Calculated properties

Task: estimate the r2SCAN+rVV10 result for SrVAsO6 [P312] (on the lattice of BaVAsO6).
Answer: theoretical bandgap energy 2.01 eV

Task: estimate the HSE result for TiFe₃Bi₃CaO₁₂ [R3].
Answer: formation energy -1.85 eV/atom

Task: estimate the TM result for NbVBr6 [Fm-3m] (at 3 GPa).
Answer: magnetic moment 0.25 μB per atom

Q: What does r²SCAN give for NbSrNO₂ [P4mm]?
A: The average volume per atom is 14.0 Å^3/atom.

Q: What does GGA-PBEsol give for Fe₃Ta [Pm3̄m]?
A: The bulk elastic modulus is 246 GPa.

Q: What does GGA-PBEsol give for NaKPH [P3m1]?
A: The hole effective mass (harmonic mean over directions) is 1.021 m_e, the VRH shear modulus G is 9.76 GPa, the Young's modulus (Voigt–Reuss–Hill average) is 25.02 GPa, the elastic tensor component C11 is 47.72 GPa and the elastic tensor component C12 is 19.53 GPa.

Q: What does mBJ give for ScAl3BN5 [R3m]?
A: The hole effective mass (harmonic mean over directions) is 0.773 m_e.

Q: What does GGA-PBEsol give for β-USi₂ [P6/mmm] (biaxial ε_∥ = +1%, (101̄0) plane) (remark: without LO-TO splitting)?
A: The highest phonon wavenumber at q = 0 (without LO–TO splitting) is 477 cm^-1.

Q: What does r²SCAN give for AgSc₆TeSe [P6̄2m]?
A: The formation energy is -0.73 eV/atom.

Q: What does GGA-PBEsol give for NiIrSi [P4/nmm] (at p = 6 GPa)?
A: The DOS within ~0.2 eV of E_F is 0.755 states/eV per atom.

Task: estimate the GGA-PBEsol result for TaInO₄ [Cmcm] (-2.4% equibiaxial strain in (001), other strain components zero).
Answer: hole effective mass (harmonic mean over directions) 1.418 m_e, total energy per atom referenced to zero strain 10.44 meV per atom and mean in-plane normal stress in the tension-positive convention -4.824 GPa

Task: estimate the r²SCAN result for Ag₂V [C2/m].
Answer: average volume per atom 16.5 Å^3/atom

Task: estimate the PET-OMAD-S (machine-learned potential) result for Ga₅Sc₄La [P4/mmm].
Answer: formation energy -0.63 eV/atom

Q: What does HSE give for Pt₃Pd₃Nb₂ [Pmmm]?
A: The average volume per atom is 15.3 Å^3/atom.

Task: estimate the HSE result for SnGa₂PtO₆ [R3].
Answer: theoretical bandgap energy 0.00 eV

Task: estimate the r²SCAN result for 15R-SiC (sheared by +2.25% between the [112̄0] and [11̄00] axes).
Answer: mean distance to the closest neighbouring atom 1.876 angstrom, smallest first-neighbour distance of silicon 1.875 angstrom and distance from silicon to the furthest atom in its first coordination sphere 1.894 angstrom

Q: What does PET-OMat-S (machine-learned potential) give for Sn₃Au₃CuIn₂ [P3m1] (remark: without LO-TO splitting)?
A: The highest phonon wavenumber at q = 0 (without LO–TO splitting) is 161 cm^-1.

Q: What does PBEsol+D3(BJ) give for Cu₂LiMg₃ [P4/mmm] (in the unit cell of Mg₃LiAg₂)?
A: The DOS within ~0.2 eV of E_F is 0.364 states/eV per atom.

Q: What does r²SCAN give for ErP [P6₃/mmc]?
A: The average volume per atom is 22.9 Å^3/atom.

Task: estimate the OFR2 result for Bi₃In₃Pd [I4mm] (remark: doubtful).
Answer: DOS within ~0.2 eV of E_F 0.473 states/eV per atom

Q: What does GW (G0W0@PBEsol) give for C₁₀H₁₆N₂O₂ [P1̄] (at p = 0.5 GPa)?
A: The theoretical direct band gap is 5.254 eV.

Q: What does MS-PBEl give for InAl₂B₂BiSb₄ [Imm2]?
A: The theoretical bandgap energy is 0.00 eV.

Q: What does GGA-PBE give for Ni₂CoY [R3m]?
A: The maximum local spin moment is 1.330 μ_B.

Q: What does GGA-PBEsol give for SrCaPd2Al4Si2 [C2] (+2.4% biaxial strain in the (100) plane) (remark: doubtful)?
A: The total energy per atom referenced to zero strain is 9.665 meV per atom.